| Formula | Symmetry | Method | Remark | ΔEf [eV atom⁻¹] |
|---|---|---|---|---|
| BaPdP | P-6m2 | r²SCAN | - | -1.08 |
| Mo3WS3Te5 | Pm | r2SCAN+rVV10+SOC | doubtful: it includes the strain energy of another functional's geometry | -0.50 |
| Zn2Cr3O8 | C2/m | LDA | doubtful: it includes the strain energy of another functional's geometry | -1.99 |
| SrHN | Cmcm | r²SCAN | - | -0.82 |